DFT results

Calculations on copper at an interstitial site in zinc-blende aluminum antimonide (N_defect = 1e20 cm^-3, charge state +1, free-carrier scattering omitted) with r2SCAN + T-matrix and Boltzmann transport (remark: this method missed its lab check on dopants that give free carriers; the defect's scattering is probably a little low) yield a lattice contribution to the thermal conductivity at 200 K of 41.8 W m⁻¹ K⁻¹, a lattice contribution to the thermal conductivity at 400 K of 24.1 W m⁻¹ K⁻¹ and a lattice contribution to the thermal conductivity at 600 K of 16.9 W m⁻¹ K⁻¹.
Calculations on the reaction SiH3CH3* → CH3* + SiH3* on Ni/Si-terminated NiSi(111) precovered with 1.9 dmap per nm² (1.54 nm² cell, dmap: 1-dimethylamino-2-propoxide) with harmonic transition-state theory on optB88-vdW//rev-vdW-DF2 (remark: the same calculation in rev-vdW-DF2 missed its lab check on clean surfaces' barriers; the layer has a lower arrangement that the search missed; a lower path, on which other bonds change too, may exist) yield a log10 of the site-normalized backward rate constant in s⁻¹ at unit coverages, 300 °C of -13.5 and a base-10 logarithm of the reaction probability per incident gas molecule at 300 °C, if not blocked by the layer of -16.4.
With PBEsol on HSE06 geometries, we obtain for niobium replacing silicon in β-silicon nitride (space group P6₃/m, No. 176) (charge 0, spin 1/2, about Cs symmetry, nucleus: Si with 4 N at 1.71 to 1.76 Å, 3.0 Å from the atom with the most spin, mean of 2 alike) an atomic spin population (Voronoi partitioning) of 0.025 electrons.
Calculations on bare Ru(0001) following iodine adsorption, 1.3 × 10¹⁴ cm⁻² I added (simulation cell with a 0.76 nm² cross-section parallel to the surface) with r2SCAN+rVV10 yield a mean q_Bader of added I (fcc hollow, bonded to 3 Ru) of -0.20 e and an average d(I–Ru) (added I at fcc site, bound to 3 Ru) of 2.722 Å.
With PBEsol ΔSCF on r2SCAN+rVV10 geometries, we obtain for an O atom (in ClMoO2; bonded to Mo, and to Si of the surface; one of 2 alike) of reacted MoO2Cl2 (split into ClMoO2 (on Si) and Cl (on Si)) on bare Si(100), with buckled dimers (p(2×2)) (coverage 0.85 per nm²) (remark: not checked against measurements; other products may be lower) an O 1s binding energy shift relative to O bonded to Mo in gas-phase MoO₂Cl₂ of -2.68 eV.
Calculations on rutile GeO2 (P42/mnm) with W on 6.25% of the Ge sites (2.2×10²¹ cm⁻³) (periodic array of neutral dopants, at the undoped r2SCAN lattice, site symmetry mmm, no spin-orbit coupling) with LAK on r2SCAN geometries (remark: not checked against measurements; another form is close in energy, and other methods may prefer it; one dopant per cell can't show mixed charge states) yield a number of free carriers per dopant atom in the host bands of 0.00.
Calculations on a P atom (bonded to 3 H, and to Hf of the surface) of intact adsorbed PH3 on bare, unpassivated (001) surface of the monoclinic polymorph of HfO₂ (surface concentration Γ = 0.95 nm⁻²) with r2SCAN on r2SCAN+rVV10 geometries (remark: the surface is metastable, as it has a lower form) yield a net Bader charge of the phosphorus atom in the ground state of 1.44 e, a Q_Bader of P (final state, incl. core-hole charge) of 0.25 e and a Bader electrons gained by the adsorbate upon core-hole creation (overestimates the charge transfer) of 0.24.
With PBEsol ΔSCF on r2SCAN+rVV10 geometries, we obtain for a C atom (bonded to 3 H and C; one of 3 alike) of intact adsorbed tBuOH on clean Ir(111) surface (surface concentration Γ = 0.98 nm⁻²) (remark: its lab check passed, but had no case like this) a binding energy of the C 1s photoemission line (zero at the Fermi level, calibrated using one measured line) of 284.21 eV.
Calculations on the reaction O-Y(C5H5)2* + O3 → O-Y(C5H5)(C5H5O3)* (oxidant's insertion; following O-H* + YCp3 → O-Y(C5H5)2* + CpH; the grafted Y is bonded to one O and one OH of the surface) on hydroxylated (101) surface of α-cristobalite SiO₂, 4.9 OH nm⁻², all single silanols (cell cross-section 1.63 nm² parallel to the surface) with transition-state theory on rev-vdW-DF2//r2SCAN+rVV10 (remark: not checked against measurements; one determinant describes ozone poorly) yield a log10 of the rate coefficient in s⁻¹ for crossing the barrier out of the adsorbed state at 400 °C of 10.6.
With HSE06 on r2SCAN+rVV10 geometries, we obtain for bilayer PbBr₂ of CdI₂ type with parallel layers in AbC/AbC stacking (anion positions in capital letters, lowest atomic plane first) (remark: not checked against measurements) an E_VBM(K) − E_vac (top side) of -7.505 eV, a fraction of the VBM state localized on layer 1 from the bottom of 50 %, a fraction of the VBM state localized on layer 2 from the bottom of 50 %, an E_CBM(Γ) − E_vac (top side) of -4.006 eV, a layer-projected weight of the conduction band minimum (CBM) on layer 1 from the bottom of 50 % and a layer-projected weight of the conduction band minimum (CBM) on layer 2 from the bottom of 50 %.
Calculations on an O atom (bonded to 3 Ga; 2.72 Å from the defect) at interstitial H (charge -1; as H on metal; nearest metals Ga at 1.7 Å, In at 1.9 Å, Ga at 3.1 Å, Ga at 3.2 Å and In at 3.2 Å) in amorphous InGaO_x (In/Ga = 1/2) with r2SCAN (remark: not checked against measurements; a learned potential made the glass; usually not the lowest form at this charge; includes a lasting rearrangement of the glass; without the cell's charged background, about 0.2 eV higher per unit of positive charge; with the core hole its sign may differ) yield an initial-state O 1s binding energy relative to the average for oxygen in the defect-free film of 0.88 eV and an initial-state O 1s core-level binding energy shift relative to the same atom in the defect-free structure of 0.07 eV.
Calculations on a ferroelectric Pca2_1 Hf₀.₅Zr₀.₅O₂(001) film sandwiched between Ti-terminated TiN(111) electrodes under short-circuit conditions (8 cation planes thick, ordered alloy, rock-salt TiN strained to fit the film, abrupt single-domain model, polarization counted from cubic fluorite, with Ta in place of all the outermost cations and 1/2 O added for each outermost cation at its top interface) with r2SCAN+rVV10 (remark: not checked against measurements; such voltages were far off in lab checks, mostly with the wrong sign) yield a built-in bias V_bi (TE minus BE electron barrier, D = 0) of 0.64 V.
With r2SCAN, we obtain for a free-standing (110) slab, 3.11 nm thick, of copper dialuminide (space group I4/mcm, No. 140) (29 atomic planes, both surfaces truncated at the Al plane 1.35 Å above the next Al plane, ordered array of 4.9 H adatoms per nm² on the upper surface, current in the [001] direction at 300 K) (remark: not checked against measurements) a width-normalized ballistic conductance at ΔE_F = -0.2 eV of 28.0 G₀/nm, a width-normalized ballistic conductance at ΔE_F = -0.1 eV of 29.7 G₀/nm, a width-normalized ballistic conductance at ΔE_F = +0.1 eV of 28.8 G₀/nm and a width-normalized ballistic conductance at ΔE_F = +0.2 eV of 28.6 G₀/nm.
With HSE06, we obtain for interstitial hydrogen close to the interface of o-HfO₂(100) with amorphous SiO₂ (2.8 Å inside a-SiO₂ from interface 2, coordinated by 1 O (q = +1) or by 1 Hf and 1 Si (q = -1)) (remark: one site in one model; a metastable level; its depth differs with its charge; this method missed its lab check; includes rebonding) a configuration-coordinate difference ΔQ between the 0 and -1 charge states of 5.3 amu^½ Å.
Calculations on one triplet O2 molecule in vitreous SnO₂ (at one cell's bottleneck, in a ring of 5 Sn and 5 O atoms, centred 1.66 Å from the nearest atom of the undisturbed glass, closest contact O to O 2.20 Å) with r2SCAN+rVV10 (remark: not checked against measurements; a learned potential made the glass; bonds of the glass change; the search can miss sites where the gas takes an electron or reacts; one of the path's saddles is unconfirmed, so the barrier may be too low) yield a gas permeation barrier, taken as the maximum insertion energy along the easiest path through the glass with respect to the free gas of 3.60 eV, a diffusion barrier (highest point on the lowest-barrier path through the glass, relative to the lowest-energy site) of 3.78 eV and a ZPVE contribution to the permeation energy barrier of 0.05 eV.
Calculations on the (110) facet of RuAl, Al/Ru-terminated, with adsorbed AlCl (1.01 nm² of surface per periodic cell) with optB88-vdW//rev-vdW-DF2 (remark: not checked against measurements; lies above a mixture of thinner and denser layers in rev-vdW-DF2) yield a coverage-averaged adsorption energy at 2.0/nm², per adsorbate, negative when stable of -3.11 eV, a coverage-averaged adsorption energy at 3.9/nm², per adsorbate, negative when stable of -3.20 eV and a coverage-averaged adsorption energy at 5.9/nm², per adsorbate, negative when stable of -3.29 eV.
Calculations on a complex of aluminum replacing gallium and iron replacing gallium in hexagonal gallium(III) nitride (charge 0, spin 5/2, about C1 symmetry, nucleus: Fe with 4 N at 1.96 to 1.97 Å, part of the defect and with the most spin) with HSE06 (remark: transition-metal guests' couplings missed their lab check; the orbital term is left out, and may be large) yield a ⁵⁷Fe principal HFCC (least of the three by magnitude) of -15.4 MHz, a principal component of the ⁵⁷Fe hyperfine tensor (second largest in magnitude) of -15.5 MHz, a largest-magnitude principal value of the ⁵⁷Fe hyperfine tensor of -15.5 MHz and a core spin-polarisation part of the isotropic HFCC a_iso of ⁵⁷Fe of -27.4 MHz.
With r2SCAN+rVV10, we obtain for a RuAl(110)/Pca2_1-Hf₀.₅Zr₀.₅O₂(001)/RuAl(110) heterostructure under short-circuit boundary conditions (8 cation planes thick, ordered alloy, CsCl-type RuAl strained to fit the film, abrupt single-domain model, polarization counted from cubic fluorite, with 1 O removed for each outermost cation at its top interface, polarized away from the top interface, planes counted from the interface that the polarization points away from) (remark: not checked against measurements) a DOS(E_F) of cation plane 1 of 0.12 per eV per cation, a DOS(E_F) of cation plane 2 of 0.0062 per eV per cation, a DOS(E_F) of cation plane 3 of 0.00049 per eV per cation, a DOS(E_F) of cation plane 4 of 3.3e-05 per eV per cation, a DOS(E_F) of cation plane 5 of 4.3e-05 per eV per cation and a DOS(E_F) of cation plane 6 of 0.00048 per eV per cation.
With PBEsol (partly with r2SCAN force constants) + T-matrix and Boltzmann transport, we obtain for Nb on Ge's site in diamond-cubic Ge (space group Fd-3m) (charge +1, Nb relaxed off the site, like an interstitial beside a vacancy, no free-carrier scattering, 1e20 defects/cm³) (remark: the same calculation in r2SCAN missed its lab check on dopants that give free carriers; rough, as its electronic state depends on the k-points; the host's gap nearly or wholly closes in this functional; rough, as an atom is too loosely held to be harmonic; the force constants are rough; sensitive to a small gap between the defect's levels) an average phonon-defect relaxation rate 1/τ at 0.5 THz, mass mismatch only of 0.0011 ns⁻¹, an average phonon-defect relaxation rate 1/τ at 1 THz, mass mismatch only of 0.022 ns⁻¹, an average phonon-defect relaxation rate 1/τ at 1.5 THz, mass mismatch only of 0.24 ns⁻¹, an average phonon-defect relaxation rate 1/τ at 2 THz, mass mismatch only of 2.0 ns⁻¹, an average phonon-defect relaxation rate 1/τ at 3 THz, mass mismatch only of 2.1 ns⁻¹ and an average phonon-defect relaxation rate 1/τ at 4 THz, mass mismatch only of 0.62 ns⁻¹.
Calculations on Cu substituting for Al at the coincidence interface of Al3Sc(111) with N-terminated wurtzite AlN(000-1) (substituting for Al 3.2 Å from the interface plane, one solute atom per 1.16 nm², matched at 4:13 surface cells, rotated by 13.9°, AlN strained by 3.2% and 3.2%) with r2SCAN (remark: not checked against measurements; an idealized interface, with no sites tried inside the AlN) yield an energy of the segregated solute minus that of the solute on a substitutional site in bulk Al₃Sc of 0.02 eV.
With PBEsol ΔSCF on r2SCAN+rVV10 geometries, we obtain for a C atom (bonded to 2 H and 2 C) of intact adsorbed CpH on clean Mo(110) surface (surface concentration Γ = 0.89 nm⁻²) (remark: its lab check passed, but had no case like this) a binding energy of the C 1s photoemission line (zero at the Fermi level, calibrated using one measured line) of 284.88 eV.
Calculations on a complex of magnesium replacing aluminum and magnesium replacing aluminum in corundum (aluminum oxide) (charge +1, spin 3/2, about C1 symmetry, nucleus: O with 2 Al at 1.83 to 1.97 Å and 2 Mg at 1.99 to 2.28 Å, with the most spin, mean of 2 alike) with r2SCAN on HSE06 geometries (remark: the ground state is unsure) yield a C_Q(¹⁷O) of -10.3 MHz and an atomic spin population (Voronoi partitioning) of 0.600 electrons.
With HSE06 on r2SCAN+rVV10 geometries, we obtain for 2H-WSe2 (P63/mmc) with O on 6.25% of the Se sites (2.0×10²¹ cm⁻³) (bulk layered crystal, periodic array of neutral dopants, at the undoped r2SCAN+rVV10 lattice, no spin-orbit coupling) (remark: not checked against measurements) a change in VBM energy due to doping, with the host atom cores as reference of 0.165 eV, a valence-band-edge spectral weight after doping of 86 %, an atom-projected weight of O at the valence band edge E_V of 6.8 %, a doping-induced conduction band edge shift (aligned at the host cores) of 0.148 eV, a CBM spectral weight of 85 % and a projection of the CBM state onto O of 1.1 %.
Calculations on an O atom (bonded to 2 Si at 1.61 to 1.65 Å with an angle of 153°; 2.4 Å from the defect's centre; 0.3 Å into the amorphous Si4O5N2 from the interface) at interstitial H (charge -1; 1.0 Å into the Si from the interface) in a stack of Si₄O₅N₂/Si(001) stack with r2SCAN ΔSCF on HSE06 geometries (remark: atoms' shifts narrowly missed their lab check; one small model of the interface; a bond of the stack has broken) yield an O 1s chemical shift from the average binding energy in the bulk-like region of the amorphous Si₄O₅N₂ in the absence of the defect of -1.25 eV.